Sn₈S₃Se₃Te₂ in Pm, -3% uniaxial strain parallel to [100] by HSE06@PBE (remark: doubtful: the k-points may have missed a band edge, or a crossing of bands) -> calculated band-gap energy 0.76 eV
SbTaO₄ in Cmmm by GW (G0W0 from PBE) -> calculated band-gap energy 1.53 eV [experiment: SbTaO4 (phase not stated): band gap = 3.7 eV (powder)]
HgCd₂STe₂ in P3m1, with the lattice vectors of HgZn₂STe₂ by DFT-PBEsol -> calculated band-gap energy 0.00 eV
LiAsF₆ in R3̄ by DFT-PBE -> calculated band-gap energy 5.01 eV